Calculated properties

a free-standing (112) film of 8 cation layers cut from tetragonal (P42/nmc) Hf0.5Zr0.5O2, indexed on a 3.6 × 3.6 × 5.2 Å cell, Hf and Zr in alternate planes, at +3% biaxial strain, bare / r²SCAN on r²SCAN+rVV10 geometries (remark: not checked against measurements) / energy of the equally strained crystal that it was cut from relative to the bulk monoclinic (P21/c) phase without strain: 149.8 meV per cation
a free-standing (001) film of 6 cation layers cut from polar orthorhombic (Pca21) HfO2, polar axis c, at +3% biaxial strain, bare, faces named by its polarization as cut / PBEsol on r²SCAN+rVV10 geometries (remark: not checked against measurements) / energy of the equally strained crystal that it was cut from relative to the bulk monoclinic (P21/c) phase without strain: 139.6 meV per cation
substrate-free ZrO2 film 6 cation layers thick, cut parallel to the (110) plane of the tetragonal P42/nmc crystal, indices based on a 3.6 × 3.6 × 5.2 Å unit cell, -3% in-plane biaxial strain, no adsorbates / r²SCAN+rVV10 (remark: not checked against measurements) / energy of the equally strained crystal that it was cut from relative to the bulk monoclinic (P21/c) phase without strain: 151.4 meV per cation